DFT results

CeNiGa [P-62m] | DFT (r2SCAN) | λ at the reflectance dip: 570 nm | R at the reflectance dip: 48 %
La2PtCu3 [Fmmm] | DFT (r2SCAN) | λ at the reflectance dip: 580 nm | R at the reflectance dip: 37 %